Simulation summary

When CrIr$_{3}$ [P6$_{3}$/mmc] is calculated with PBEsol+SOC, the net spin moment is 0.16 μB per atom.
We ran r²SCAN on a (311) slab of L12 Ni$_{3}$Pt [Pm-3m] (t$_{film}$ = 6.5 Å) (remark: doubtful) and found that its net spin moment is 0.76 μB per atom.
We ran r²SCAN on MnZn$_{4}$Zr [F-43m] and found that its net spin moment is 0.21 μB per atom.
We ran TM on a (10-10) slab of CoIr [P-3m1] (t$_{film}$ = 9.2 Å) and found that its net spin moment is 0.97 μB per atom.
When a (010) slab of FePd$_{5}$ [Cmmm] (t$_{film}$ = 11.4 Å) is calculated with PBEsol, the net spin moment is 0.82 μB per atom.
When CoNi$_{2}$Ru [R-3m] is calculated with optB86b-vdW, the net spin moment is 0.61 μB per atom.
We ran HSE06 on Cl$_{3}$F$_{3}$Tl$_{2}$V [Fmm2] and found that its net spin moment is 0.11 μB per atom.
We ran r²SCAN on MgNiTb [Cmcm] and found that its net spin moment is 2.11 μB per atom.
We ran HSEsol on a thin film exposing the (110) face of Mg$_{2}$Ni$_{2}$Sc$_{3}$ (~11 Å thick, indexed on the ordered crystal's axes) and found that its net spin moment is 0.12 μB per atom.
We ran HSE06 on a (001) film of Fe2PdNi6 (about 7 Å thick (on the ordered crystal's own axes), with Mn for the outermost Ni) (remark: doubtful: the cells may be in different spin or electronic states, so their differences needn't come from the stated change) and found that its net spin moment is 1.98 μB per atom.
We ran N12 on NiO$_{2}$Pt [R-3m] (remark: not the ground state) and found that its net spin moment is 0.26 μB per atom.
When a (100) slab of In$_{2}$MnO$_{8}$Te [Cmmm] (t$_{film}$ = 9.9 Å) is calculated with HISS, the net spin moment is 0.14 μB per atom.
When Ni6InGa [P4/mmm] is calculated with r²SCAN, the net spin moment is 0.22 μB per atom.
We ran HISS on the (10-10) surface of GdPt2In [P63/mmc] (7.9 Å film) and found that its net spin moment is 1.85 μB per atom.
We ran PBEsol on Al$_{3}$Fe$_{5}$ [Cmmm] and found that its net spin moment is 0.42 μB per atom.
We ran r²SCAN on a (100) slab of Ir$_{2}$NpSi$_{2}$ [P4/nmm] (t$_{film}$ = 4.1 Å) (remark: not the ground state) and found that its net spin moment is 0.67 μB per atom.